Simulation summary

Formula, Symmetry, System, Method, Remark, Result
SrSiO₃ (001), "P2₁2₁2₁, no. 19", "terminated by O over Sr, from the bulk band edges", r²SCAN, -, EA 0.61 eV
LuV0.75Rh0.25O3, Pnma, random alloy, r2SCAN+U, -, mean absolute spin magnetic moment within V atomic spheres 1.50 μB; mean absolute spin magnetic moment within Rh atomic spheres 0.07 μB
ferroelectric orthorhombic HfO₂, -, hafnium vacancy paired with an oxygen vacancy, r²SCAN, -, (2-/3-) defect level above the top of the valence band 4.27 eV
UFe8Al4, I4/mmm, "(110) surface, ending in half a plane of Fe over 2 Al", r²SCAN, -, isotropic part of the surface stress tensor (positive for tension) -0.1 N/m
RuRb₂O₄ (010), "Pnma, no. 62", terminated by O over Rb₂RuO₂, r²SCAN, -, calculated surface band gap 1.08 eV
SrSb₂F₁₂, "P-1, no. 2", -, r2SCAN+rVV10 with HSE06 band edges, only lower bounds, n-type pinning energy below the conduction band minimum 1.43 eV
orthorhombic perovskite CaKF₃, -, lanthanum on the calcium site, HSE06, -, (+/0) defect level above the top of the valence band 8.27 eV; donor ionization energy (+/0) 0.69 eV; acceptor ionization energy (0/-) 8.86 eV; (0/-) defect level below the bottom of the conduction band 0.11 eV
FeLa₃SiS₇ (10-10), "P6₃, no. 173", terminated by a half layer of Fe over S, r²SCAN, -, isotropic part of the surface stress tensor (positive for tension) 0.3 N/m